DFT results

When TiSi5O12 [C2] is calculated with derived from the study of a defect (r2SCAN, against HSE06's band edges), and from the study of self-trapping (r2SCAN, with the carrier's self-interaction removed), the cost of replacing a hole by a proton is -1.75 eV.

We ran derived from the study of a defect (r2SCAN, against HSE06's band edges), and from the study of self-trapping (r2SCAN, with the carrier's self-interaction removed) on Ga3NaO5 [C2/m] and found that its cost of replacing a hole by a proton is -0.45 eV.

When LiZr2Sn3TaO13 [P21] is calculated with derived from the study of a defect (r2SCAN, against HSE06's band edges), and from the study of self-trapping (r2SCAN, with the carrier's self-interaction removed), the cost of replacing a hole by a proton is -2.04 eV.

We ran derived from the study of a defect (r2SCAN, against HSE06's band edges), and from the study of self-trapping (r2SCAN, with the carrier's self-interaction removed) on LaB3O6 [C2/c] and found that its cost of replacing a hole by a proton is -1.25 eV.

We ran derived from the study of a defect (r2SCAN, against HSE06's band edges), and from the study of self-trapping (r2SCAN, with the carrier's self-interaction removed) on ScLa3O6 [R-3] and found that its cost of replacing a hole by a proton is -1.42 eV.

When Ta2Sn2ZrGaLiO13 [P2_1] is calculated with derived from the study of a defect (r2SCAN, against HSE06's band edges), and from the study of self-trapping (r2SCAN, with the carrier's self-interaction removed), the cost of replacing a hole by a proton is -2.37 eV.

We ran derived from the study of a defect (r2SCAN, against HSE06's band edges), and from the study of self-trapping (r2SCAN, with the carrier's self-interaction removed) on VAlO4 [P3_121] and found that its cost of replacing a hole by a proton is -1.86 eV.

When the hydrogen interstitial (H(i)) in Mo3Sc2O12 [Pbcn] is calculated with derived from the study of a defect (r2SCAN, against HSE06's band edges), and from the study of self-trapping (r2SCAN, with the carrier's self-interaction removed), the cost of replacing a hole by a proton is -1.84 eV.

When Be2Tm2O5 [P-1] is calculated with derived from the study of a defect (r2SCAN, against HSE06's band edges), and from the study of self-trapping (r2SCAN, with the carrier's self-interaction removed), the cost of replacing a hole by a proton is -1.33 eV.

When interstitial H in Zn2TiO4 [I-42d] is calculated with derived from the study of a defect (r2SCAN, against HSE06's band edges), and from the study of self-trapping (r2SCAN, with the carrier's self-interaction removed), the cost of replacing a hole by a proton is -1.82 eV.

We ran derived from the study of a defect (r2SCAN, against HSE06's band edges), and from the study of self-trapping (r2SCAN, with the carrier's self-interaction removed) on V3Ba5O12F apatite and found that its cost of replacing a hole by a proton is -1.48 eV.

When interstitial H in BaTm2O4 [P-6] is calculated with derived from the study of a defect (r2SCAN, against HSE06's band edges), and from the study of self-trapping (r2SCAN, with the carrier's self-interaction removed), the cost of replacing a hole by a proton is -1.00 eV.

When Ta2CaO6 [Pmc2_1] is calculated with derived from the study of a defect (r2SCAN, against HSE06's band edges), and from the study of self-trapping (r2SCAN, with the carrier's self-interaction removed), the cost of replacing a hole by a proton is -1.66 eV.

We ran derived from the study of a defect (r2SCAN, against HSE06's band edges), and from the study of self-trapping (r2SCAN, with the carrier's self-interaction removed) on Ga2Ge2O7 [C2/c] and found that its cost of replacing a hole by a proton is -1.79 eV.

We ran derived from the study of a defect (r2SCAN, against HSE06's band edges), and from the study of self-trapping (r2SCAN, with the carrier's self-interaction removed) on the hydrogen interstitial (H(i)) in Sc2Sr2O5 [C2/m] and found that its cost of replacing a hole by a proton is -0.99 eV.

We ran derived from the study of a defect (r2SCAN, against HSE06's band edges), and from the study of self-trapping (r2SCAN, with the carrier's self-interaction removed) on orthorhombic Y2Mo3O12 [Pbcn] and found that its cost of replacing a hole by a proton is -1.68 eV.

We ran derived from the study of a defect (r2SCAN, against HSE06's band edges), and from the study of self-trapping (r2SCAN, with the carrier's self-interaction removed) on NaGaGeO4 [R3] and found that its cost of replacing a hole by a proton is -1.53 eV.

We ran derived from the study of a defect (r2SCAN, against HSE06's band edges), and from the study of self-trapping (r2SCAN, with the carrier's self-interaction removed) on BeSi3O7 [Aem2] and found that its cost of replacing a hole by a proton is -1.15 eV.

When the hydrogen interstitial (H(i)) in TiHfO4 [P-1] is calculated with derived from the study of a defect (r2SCAN, against HSE06's band edges), and from the study of self-trapping (r2SCAN, with the carrier's self-interaction removed), the cost of replacing a hole by a proton is -1.76 eV.

When the hydrogen interstitial (H(i)) in zircon-type VLaO4 is calculated with derived from the study of a defect (r2SCAN, against HSE06's band edges), and from the study of self-trapping (r2SCAN, with the carrier's self-interaction removed), the cost of replacing a hole by a proton is -1.77 eV.

When calcite CaCO3 is calculated with derived from the study of a defect (r2SCAN, against HSE06's band edges), and from the study of self-trapping (r2SCAN, with the carrier's self-interaction removed), the cost of replacing a hole by a proton is -0.53 eV.

When AuLaO2 [R-3m] is calculated with derived from the study of a defect (r2SCAN, against HSE06's band edges), and from the study of self-trapping (r2SCAN, with the carrier's self-interaction removed), the cost of replacing a hole by a proton is -0.40 eV.

When La4V3O16P [P1] is calculated with derived from the study of a defect (r2SCAN, against HSE06's band edges), and from the study of self-trapping (r2SCAN, with the carrier's self-interaction removed), the cost of replacing a hole by a proton is -1.40 eV.

We ran derived from the study of a defect (r2SCAN, against HSE06's band edges), and from the study of self-trapping (r2SCAN, with the carrier's self-interaction removed) on the hydrogen interstitial (H(i)) in Be2Nd2O5 [C2/c] and found that its cost of replacing a hole by a proton is -1.26 eV.